ωB97X-D3(BJ) predicts that gaseous SiI3⁺ (singlet, cation of: triiodosilyl radical) has a r(Si-I) (center to ligand) of 2.315 Å and an angle between two Si–I bonds of 120 °. ωB97X-D3(BJ) gives gaseous SiI2⁻ (doublet, anion of: diiodosilylene) a r(Si-I) (center to ligand) of 2.578 Å and an angle between two Si–I bonds of 98 °. ωB97X-D3(BJ) predicts that the reactant complex (RC) for the ligand-exchange reaction TaI5 + SiH3N(CH3)2 → Ta(N(CH3)2)I4 + SiH3I in the gas phase (singlet) has a Si–I distance (bond formed in the reaction) of 3.40 Å and a Si-I Mayer bond order (bond formed by the reaction) of 0.07.